Calculated properties

Calculations on the reaction H2S(g) → S(surface) + H2(g) on initially bare Rh(111), after adsorbing 16.1 S per nm² (0.75 nm² cell) with RPBE//r2SCAN+rVV10 (remark: r2SCAN+rVV10 missed its lab check; a rebuilt layer, which a real surface needn't reach; r2SCAN+rVV10's magnetism here may be an artefact) yield an integral reaction energy at this coverage, averaged from zero coverage of -0.67 eV.

With RPBE//r2SCAN+rVV10, we obtain for the reaction HBr(g) → HBr(surface, split or whole) on initially bare amorphous Al2O3, after adsorbing 2.7 HBr per nm² (1.11 nm² cell) (remark: not checked against measurements; a rebuilt layer, which a real surface needn't reach; one patch of a glass that a learned potential made) an integral reaction energy at this coverage, averaged from zero coverage of -1.41 eV and an average ΔE of reaction over the coverage range from 0.9 per nm² to the present coverage of -1.10 eV.

With HSE06//r2SCAN+rVV10, we obtain for the reaction Cl(surface) + 1/2 F2(g) → F(surface) + 1/2 Cl2(g) on mixed Cl/F-terminated Ge(100)-(2×1), made from the one-Cl-per-dimer-atom surface by replacing 6.3 Cl per nm² with F (simulation cell with a 1.28 nm² cross-section parallel to the surface) (remark: r2SCAN+rVV10 missed its lab check on metals) an integral reaction energy at this coverage, averaged from zero coverage of -1.59 eV.

Calculations on the reaction HI(g) → I(surface) + 1/2 H2(g) on bare W(110) following iodine adsorption, 1.2 × 10¹⁴ cm⁻² I added (simulation cell with a 0.85 nm² cross-section parallel to the surface) with rev-vdW-DF2//r2SCAN+rVV10 (remark: r2SCAN+rVV10 missed its lab check) yield an integral reaction energy at this coverage, averaged from zero coverage of -2.48 eV.

Calculations on the reaction HCl(g) → HCl(surface, split or whole) on restructured amorphous SiO$_{2}$ surface bearing free OH groups following uptake of 5.5 HCl per nm² (simulation cell with a 1.45 nm² cross-section parallel to the surface) with HSE06//r2SCAN+rVV10 (remark: not checked against measurements; a rebuilt layer, which a real surface needn't reach; its edge-sharing tetrahedra may be unusually reactive; one patch of a glass that a learned potential made) yield an integral reaction energy at this coverage, averaged from zero coverage of -0.67 eV and an average ΔE of reaction over the coverage range from 4.1 per nm² to the present coverage of -0.29 eV.

Calculations on the reaction O(surface) + Cl2(g) → 2 Cl(surface) + 1/2 O2(g) on initially bare (110)-oriented rutile GeO$_{2}$ after replacement of 5.6 × 10¹⁴ O atoms/cm² with 2 Cl per atom removed (simulation cell with a 1.07 nm² cross-section parallel to the surface) with HSE06//r2SCAN+rVV10 (remark: not checked against measurements; a rebuilt layer, which a real surface needn't reach; sensitive to the slab's thickness) yield an integral reaction energy at this coverage, averaged from zero coverage of -0.14 eV.

Calculations on the reaction HF(g) → HF(surface, split or whole) on initially bare hexagonal La2O3(0001), after adsorbing 11.6 HF per nm² (1.20 nm² cell) with r2SCAN+rVV10 (remark: not checked against measurements; a rebuilt layer, which a real surface needn't reach) yield an integral reaction energy at this coverage, averaged from zero coverage of -2.26 eV and an average ΔE of reaction over the coverage range from 7.5 per nm² to the present coverage of -1.55 eV.

With r2SCAN+rVV10, we obtain for the reaction N(surface) + 2 H2O(g) → 2 O(surface) + NH3(g) + 1/2 H2(g) on originally bare ZrN(100) in which 1.2 N per nm² were replaced by 2 O apiece (simulation cell with a 0.84 nm² cross-section parallel to the surface) (remark: not checked against measurements) an integral reaction energy at this coverage, averaged from zero coverage of -1.91 eV.

With RPBE//r2SCAN+rVV10, we obtain for the reaction HBr(g) → HBr(surface, split or whole) on TiO$_{2}$-terminated tetragonal SrTiO$_{3}$ (001), originally clean, after adsorbing 0.8 HBr per square nanometre (simulation cell with a 1.21 nm² cross-section parallel to the surface) (remark: not checked against measurements) an integral reaction energy at this coverage, averaged from zero coverage of -1.43 eV.

With RPA@PBEsol//r2SCAN+rVV10, we obtain for the reaction HF(g) → HF(surface, split or whole) on AlN(0001) at θ(F) = 0.75 ML with respect to top-layer Al, with 1.0 × 10¹⁴ HF cm⁻² adsorbed (simulation cell with a 1.00 nm² cross-section parallel to the surface) (remark: not checked against measurements; a rebuilt layer, which a real surface needn't reach; the polar slab has an unscreened field) an integral reaction energy at this coverage, averaged from zero coverage of -1.57 eV.

With RPBE//r2SCAN+rVV10, we obtain for the reaction F(g) → F(surface) on initially bare cubic TaN(100), after adsorbing 15.6 F per nm² (0.77 nm² cell) (remark: not checked against measurements; a rebuilt layer, which a real surface needn't reach; r2SCAN+rVV10's magnetism here may be an artefact; the slab may be too thin; the starting surface has a lower form) an integral reaction energy at this coverage, averaged from zero coverage of -5.23 eV.

Calculations on the reaction O(g) → O(surface) on GaAs(110) slab, initially bare, with O surface coverage of 2.2 atoms per square nanometre (simulation cell with a 1.35 nm² cross-section parallel to the surface) with rev-vdW-DF2//r2SCAN+rVV10 (remark: r2SCAN+rVV10 missed its lab check on metals; a rebuilt layer, which a real surface needn't reach) yield an integral reaction energy at this coverage, averaged from zero coverage of -5.60 eV.

With rev-vdW-DF2//r2SCAN+rVV10, we obtain for the reaction O(surface) + 1/2 S2(g) → S(surface) + 1/2 O2(g) on rearranged form of bare monoclinic ZrO2(001), after replacing 5.6 O per nm² by S (1.07 nm² cell) (remark: not checked against measurements; a rebuilt layer, which a real surface needn't reach) an integral reaction energy at this coverage, averaged from zero coverage of 1.63 eV.

With RPBE//r2SCAN+rVV10, we obtain for the reaction 1/2 Cl2(g) → Cl(surface) on initially bare Si(111), with adatoms and rest atoms (2×2), after adsorbing 10.4 Cl per nm² (1.53 nm² cell) (remark: r2SCAN+rVV10 missed its lab check on metals; a rebuilt layer, which a real surface needn't reach) an integral reaction energy at this coverage, averaged from zero coverage of -2.00 eV and an average ΔE of reaction over the coverage range from 7.8 per nm² to the present coverage of -1.37 eV.

Calculations on the reaction Cl(g) → Cl(surface) on initially bare diamond(100), with symmetric dimers (2×1), after adsorbing 19.8 Cl per nm² (1.01 nm² cell) with RPBE//r2SCAN+rVV10 (remark: r2SCAN+rVV10 missed its lab check on metals; a rebuilt layer, which a real surface needn't reach; r2SCAN+rVV10's magnetism here may be an artefact) yield an integral reaction energy at this coverage, averaged from zero coverage of -1.53 eV.

Calculations on the reaction 1/2 O2(g) → O(surface) on bare Au(111) following oxygen adsorption, 10.3 × 10¹⁴ cm⁻² O added (simulation cell with a 0.87 nm² cross-section parallel to the surface) with RPBE//r2SCAN+rVV10 (remark: r2SCAN+rVV10 missed its lab check; a rebuilt layer, which a real surface needn't reach) yield an integral reaction energy at this coverage, averaged from zero coverage of 0.19 eV and an average ΔE of reaction over the coverage range from 6.9 per nm² to the present coverage of 0.07 eV.